First-principles data

When gaseous SiCl2(PMe3)⁻ (doublet, in loosely held pieces, anion of: dichloro(trimethylphosphine)silicon) is calculated with ωB97X-D3(BJ), the Si Hirshfeld charge is -0.23 e, the per-atom Cl Hirshfeld charge is -0.32 e, the Hirshfeld spin density on Si is 0.79 and the Hirshfeld spin population per Cl atom is 0.08.